Calculated properties

Ge2Ga2O5 (space group P-3m1, No. 164), P = 0.5 GPa | rev-vdW-DF2 | average electron effective mass: 0.96 m_e
NaSbVO4 (space group P4_322, No. 95) | PBE+U | mean atomic volume: 13.3 Å³ per atom
lanthanum yttrium oxide (space group P3m1, No. 156), P = 10 GPa | HSE06@PBE | calculated lowest direct band-gap energy E_dir: 6.193 eV
ordered Sr0.5Ba0.5TiO3 (space group P4/mmm, No. 123), (001) in-plane biaxial strain of +1% | DFT (PBEsol) | energy relative to the unstrained structure: 2.727 meV/atom | average in-plane stress (tensile positive): 3.542 GPa
Hf3GeO8 (space group P-4m2, No. 115), lattice fixed to that of Hf3ZrO8 | DFT (PBEsol) | calculated band gap: 0.84 eV
BePbSeS (space group Pmm2, No. 25) | SevenNet-l3i5 (machine-learned potential) | mean atomic volume: 24.2 Å³ per atom
PdTeSe (space group P2_1/c, No. 14) | DFT (PBEsol) | density of states N(E) averaged over approximately EF ± 0.4 eV: 0.562 states/eV per atom
InScNAs (space group P3m1, No. 156) | PET-OMat-S (machine-learned potential) (remark: without LO-TO splitting) | maximum zone-center phonon frequency (no LO-TO splitting): 448 cm^-1
Zn3InScO6 (space group R3m, No. 160), lattice fixed to that of Zn3InAlO6 | DFT (PBEsol) | average electron effective mass: 0.24 m_e
Hg3PO4I (space group P2_13, No. 198) | SevenNet-0+D3(BJ) (machine-learned potential) | lowest zone-centre optic mode frequency (negative when imaginary): 16.90 cm^-1
A15 Mo3Ge (space group Pm-3n, No. 223), lattice fixed to that of Mo3Si | DFT (r2SCAN) | density of states N(E) averaged over approximately EF ± 0.2 eV: 0.482 states/eV per atom
Li3Al2Sb2 (space group C2/m, No. 12) | DFT (PBE) | formation energy from the elements: -0.10 eV atom⁻¹
Co3Pd4Ni3 (space group Cm, No. 8) | EAM (force field) | K0: 159 GPa
GaB5N3P3 (space group Amm2, No. 38), P = 1.5 GPa | PBE+D3(BJ) | mean atomic volume: 12.4 Å³ per atom
CsGaO2 (space group Fd-3m, No. 227), P = 15 GPa | DFT-LDA | mean atomic volume: 16.9 Å³ per atom
WMoO4 (space group P-6m2), -3% biaxial strain in the (0001) plane | PET-OMat-S+D3(BJ) (machine-learned potential) (remark: without LO-TO splitting) | maximum zone-center phonon frequency (no LO-TO splitting): 768 cm^-1